DFT results

thermal ABC-type ALD of MoSi2 (A = MoCl4, B = Si2Cl6, C = H2) on Si-terminated tetragonal MoSi2(112), doses: 10 Pa for 2 s then 100 Pa for 10 s then 100 Pa for 10 s, with 5 s purges
functional: a mean-field microkinetic model on rev-vdW-DF2 (worse than guessing on published processes)
remark: this model missed its lab check; some by-products' volatility is assumed; no growth of MoSi2; that may be false, as this functional puts deposition too far uphill
net areal density of Mo atoms added per cycle at 100 °C: 0.00 atoms/nm²
net areal density of Si atoms added per cycle at 100 °C: 0.00 atoms/nm²
net areal density of Mo atoms added per cycle at 300 °C: 0.059 atoms/nm²
net areal density of Si atoms added per cycle at 300 °C: 0.020 atoms/nm²

cubic platinum (space group #225), platinum vacancy migration, path: a nearest-neighbour hop
functional: RPBE
migration barrier: 1.14 eV

gas-phase reaction As(NEt2)3 → As(NHEt)(NEt2)2 + C2H4
functional: PBE0-D3(BJ)
remark: not checked against measurements
ΔH^‡(298 K), single step: 256.4 kJ/mol
ΔS^‡ for one step at 298 K, 1 bar: -1 J/(mol K)

low-density amorphous structure of InGaZnO4 at 5.24 grams per cubic centimetre, O atom (bonded to 2 In and 1 Ga at 1.85 to 2.13 Å) (the higher in coupling of 2 such), defect-free quenched configuration #8
functional: r2SCAN with semicore states
remark: such values missed their lab check; a learned potential made the glass
NQCC C_Q for ¹⁷O: 4.90 MHz

hydroxylated α-Al2O3(0001), with 15.3 bridging OH per nm², band of the skeletal bend at C bonded to three C (2 modes per cell) at the reacting site after the step O-H* + Hf(MeCp)2Me(OMe) → O-Hf(MeCp)2(OMe)* + CH4, 1.4 nm² cell
functional: rev-vdW-DF2
remark: not checked against measurements; the product may have lower forms
infrared band strength per cell for out-of-plane polarisation: 8.1 km/mol

Ru(0001)-(1×1)-H with H in all fcc hollows, C atom (in C4H10AlO; bonded to 3 H and Al) of reacted AlMe2(OiPr) (split into C4H10AlO (on Ru) and CH4 (with H from the slab, with no bond to the surface)), at a coverage of 0.99/nm²
functional: r2SCAN+rVV10
remark: other products may be lower
d_C-H: 1.09 Å
d_C-Al: 1.95 Å
height relative to the topmost heavy atom of the surface before adsorption: 3.8 Å

diamond cubic silicon (space group #227), substitutional gadolinium, 1E20 defects/cm3 of charge +1, Gd relaxes away from the ideal site, phonon scattering by carriers not included
functional: HSE06 (partly with r2SCAN force constants) + T-matrix and Boltzmann transport
remark: the same calculation in r2SCAN missed its lab check on dopants that give free carriers; from a small supercell, whose images affect the defect strongly
reduction in lattice thermal conductivity at 300 K: 73 %
excess thermal resistivity at 300 K: 16 m K/kW

hydroxylated monoclinic HfO2(-111), with 2.3 terminal OH and 2.3 bridging OH per nm², F atom (bonded to C; F-C 1.36 Å; one of 4 alike) of intact adsorbed hexafluorobutadiene, coverage 0.76 per nm²
functional: PBEsol ΔSCF on r2SCAN+rVV10 geometries
remark: its lab check passed, but had no case like this; a bond of the surface opens
binding energy E_b of the fluorine 1s level with respect to the vacuum level of the surface without adsorbates (calibrated to one measured line): 691.64 eV

pre-reaction complex of the gas-phase reaction CH3CH2SH + Si(O)(OSiH3)3 → CH3CHSH + Si(OH)(OSiH3)3, doublet; second reactant: a molecular model of a non-bridging oxygen, which is an Si-O radical; surface modeled: silica
functional: ωB97X-D3(BJ)
entropy relative to the separated reactants at 298 K and 1 bar: -204.2 J/(mol K)
S–O bond length (additional bond between the reactants): 2.23 Å
MBO(S–O) for the additional bond between reactants 1 and 2: 0.43
net charge of the first reactant fragment from Hirshfeld population analysis: 0.40 e
integrated spin density on the atoms of reactant 1: 0.50

pristine tungsten (110) substrate, Cl atom (in Cl4Mo; bonded to Mo, and to 3 W of the surface; one of 2 alike) of the adsorbed product of the step MoCl5 → MoCl4* + Cl*, at a coverage of 0.88/nm²
functional: PBEsol ΔSCF on r2SCAN+rVV10 geometries
remark: not checked against measurements; the product may have lower forms
Cl 2p3/2 core-level shift (CLS) from Cl bound to H in gas-phase HCl after conversion to the vacuum scale by adding the adsorbate-free surface's work function: -2.79 eV

gas-phase dissociative ionization e⁻ + GaH3(NHMe2) → GaH3 + HNMe2⁺ + 2 e⁻
functional: PBE0-D3(BJ)//ωB97X-D3(BJ)
remark: not checked against measurements
0 K thermochemical limit for the reaction: 9.09 eV

gaseous V(NiPr2)4
functional: ωB97M-V//PBE0-D3(BJ)
spin multiplicity of the ground state: 2

C15 LaOs2, after r2SCAN structural relaxation
functional: HSE06 + Boltzmann transport with a constant mean free path
remark: the same calculation in r2SCAN missed its lab check
Hall carrier density at 295 K from the absolute value of the average Hall coefficient: 2.81 ×10²² cm⁻³
Hall mobility μ_H at 295 K per nanometer of mean free path: 1.90 cm²/(V s)

hexagonal germania, substitutional boron impurity at the germanium site, charge 0, spin 1/2, about C1 symmetry, nucleus: Ge with 4 O at 1.73 to 1.78 Å, 1.78 Å from the atom with the most spin
functional: PBEsol on HSE06 geometries
remark: the isotropic part lacks core polarization
⁷³Ge isotropic HF parameter a: 24.1 MHz
⁷³Ge dipolar hyperfine constant T (A∥ = a_iso + 2T): 0.38 MHz

NO on β-Si3N4(0001) with surface coverages of 6.0 NH2/nm² and 6.0 NH/nm², undissociated, 0.67 molecules/nm²
functional: r2SCAN+rVV10
shortest H···N hydrogen-bond distance (surface N-H donor): 2.31 Å
largest Δr(N–O) upon adsorption: 0.012 Å

Si-site W at the Σ11 symmetric tilt grain boundary with (113) boundary plane and [1-10] tilt axis in fluorite CoSi2, A = 0.94 nm² per solute
functional: DFT (PBEsol)
remark: not checked against measurements
solute binding energy at the most stable site relative to a substitutional site in bulk CoSi2, negative if bound: -0.24 eV

hydrogen abstraction from HCOOH* by acac*, yielding HCOO* and Hacac*, on Ni(111), Hacac: acetylacetone (enol), acac: acetylacetonate
functional: optB88-vdW//rev-vdW-DF2
remark: the same calculation in rev-vdW-DF2 missed its lab check
reaction barrier referenced to the separately adsorbed reactants: 0.01 eV

Si-doped monoclinic ZrO2 (P21/c) with 6.25% of cation sites doped and uncompensated O vacancies on 3.12% of O sites, relaxed lattice parameters and positions (zero stress), one Zr30Si2O62 SQS, no configurational averaging
functional: DFT (PBEsol)
remark: not checked against measurements
energy difference from the polar Pca2_1 phase, E − E(Pca2_1): -34.1 meV per formula unit

indium zinc oxide (amorphous, 1 In per 2 Zn), In atom (bonded to 5 O; to 6 O without the defect; 2.88 Å from the defect) at an O vacancy holding one H (charge +1; as H on metal; the missing O was bonded to 4 In; nearest metals In at 1.9 Å, In at 2.2 Å, In at 2.5 Å, Zn at 2.9 Å and In at 2.9 Å)
functional: r2SCAN meta-GGA
remark: such values missed their lab check, which had only other elements; a learned potential made the glass
¹¹⁵In quadrupolar coupling constant C_Q: 230 MHz
asymmetry parameter of the nuclear quadrupole interaction: 0.46

F-doped silicon oxide (SiOF) with 7 at.% F (amorphous Si36F8O68 model), reaction Si-F + HCl → Si-Cl + HF of one molecule with one Si-F bond, one typical site, r(Si–F) = 1.57 Å, CN of attacked Si = 1 F + 3 O, CN of leaving F = 1 Si
functional: PBE0-D3(BJ) on r2SCAN+rVV10 geometries
remark: not checked against measurements; the glass is a bond-switching model
E(pre-reaction complex) − E(empty glass) − E(free molecule): -0.37 eV

single gas-phase pair of neutral Be and La atoms, b = 0 trajectory on the lowest electronic state found, as a function of relative translational energy
functional: scalar-relativistic ωB97M-V
remark: not checked against measurements
distance of closest approach at 1000 eV: 0.3836 Å
distance of closest approach at 3000 eV: 0.2389 Å

the aqueous cleavage of the Si-C bond of Si(OSiH3)(OH)2-CH3 (a cluster model of a low-k organosilicate) by HF, 3 further explicit waters, etchant at 1 mol/L, associative path
functional: B3LYP-D4/C-PCM
remark: this method missed its lab check
free-energy increase ΔG at 25 °C between the two states identified by ωB97M-V as setting the barrier: 183.9 kJ/mol

gaseous PCl2(SH), name: dichloro(sulfanyl)phosphine
functional: ωB97X-D3(BJ)
shortest central atom–ligand distance d(P–Cl): 2.044 Å
longest P–Cl distance from the central atom to a ligand: 2.054 Å
P–S interatomic distance: 2.095 Å
Cl–P–Cl valence angle: 100 deg
smallest Cl–P–S bond angle: 97 deg
maximum Cl-P-S angle: 103 deg

amorphous In-Ga-Zn oxide (In:Ga:Zn = 5:1:6), O atom (bonded to 3 In at 2.15 to 2.21 Å), defect-free, quenched sample 4
functional: r2SCAN meta-GGA
remark: such values missed their lab check; a learned potential made the glass
NQCC C_Q for ¹⁷O: 2.76 MHz
asymmetry parameter of the nuclear quadrupole interaction: 0.52

tetragonal (P42/nmc) HfO2 with Si on 12.5% of the cation sites, with the dopants filling adjacent cation planes in turn, normal to the polar phase's c axis, stress-free, Hf28Si4O64 cell
functional: r2SCAN+rVV10
remark: not checked against measurements; the tetragonal cell is distorted, and is tetragonal only on average
direction-averaged optical permittivity: 4.55

4H-SiC (P63mc) with Sb on 6.25% of the C sites (3.0×10²¹ cm⁻³), periodic array of neutral dopants, site beside 4 Si (hexagonal), at the undoped r2SCAN lattice, site symmetry 3m, no spin-orbit coupling
functional: HSE06 on r2SCAN geometries
remark: not checked against measurements; another form is close in energy, and other methods may prefer it
magnetic moment per dopant atom: 0.78 μ_B
magnetic moment of the antimony atom: 0.07 μ_B
spin magnetic moment on the atoms coordinating Sb: 0.13 μ_B

wet-etch step in which HF in water breaks the Si-N bond of the SiCN cluster model Si(CH3)(NH2)2-NHSiH3, 3 additional explicit H₂O, etchant at 1 mol L⁻¹, associative reaction path
functional: ωB97M-V/SMD//B3LYP-D4
remark: this method missed its lab check; in ωB97M-V/SMD it lies below a neighboring minimum, so is no barrier from that side
Gibbs free energy of TS5 (H transfer) relative to the separated reactants at 25 °C: -5.6 kJ/mol

MoI4···SiH3 pre-reaction complex for gas-phase abstraction leading to MoI3 + SiH3I, 2S + 1 = 4
functional: ωB97X-D3(BJ)
integrated spin density on the atoms of reactant 1: 2.69

the gas-phase dissociation OsOCl3 → OsCl3 + O
functional: CCSD(T)//ωB97X-D3(BJ)
remark: not checked against measurements; some of this molecule's thresholds have a large triples correction
ΔE_diss(0 K): 5.15 eV

cubic molybdenum (space group #229), pair of substitutional aluminum (replacing molybdenum) and interstitial nitrogen atoms, separated by 1.83 Å, 4 host atoms adjacent to both, 5 Mo around N, 108-site supercell
functional: r2SCAN meta-GGA
shortest nitrogen-molybdenum distance: 1.96 Å

single gas-phase pair of neutral P and Te atoms, b = 0 trajectory on the lowest electronic state found, as a function of relative translational energy
functional: scalar-relativistic PBE0
remark: not checked against measurements
distance of closest approach at 1 eV: 1.795 Å
distance of closest approach at 3 eV: 1.727 Å
distance of closest approach at 10 eV: 1.582 Å
distance of closest approach at 30 eV: 1.372 Å
distance of closest approach at 100 eV: 1.074 Å
distance of closest approach at 300 eV: 0.812 Å

β-ZrF4(100) with one additional formula unit of ZrF4, reaction Zr* + 4 F* + HNMe2(g) → ZrF3(NMe2)(g) + HF(g) at the added Zr atom (originally bonded to 6 F), lateral cell area of 1.54 nm²
functional: ωB97M-V//r2SCAN+rVV10
remark: r2SCAN+rVV10 missed its lab check on which materials etch
overall reaction energy per atom removed: 3.19 eV